DFT results

r2SCAN+rVV10 run on a free-standing (011) film of 8 cation layers cut from polar orthorhombic (Pca21) ZrO2, polar axis c, with 5 H2O taken up on each face per 38 Å² cell (remark: not checked against measurements) finished: parent-crystal ΔE vs. bulk monoclinic (P21/c) = 34.8 meV per cation
HSE06 on r2SCAN+rVV10 geometries run on a free-standing (112) film of 8 cation layers cut from tetragonal (P42/nmc) Hf0.5Zr0.5O2, indexed on a 3.6 × 3.6 × 5.2 Å cell, Hf and Zr in alternate planes, with 1 × (O replaced by NH) on each face per 37 Å² cell (remark: not checked against measurements) finished: parent-crystal ΔE vs. bulk monoclinic (P21/c) = 124.8 meV per cation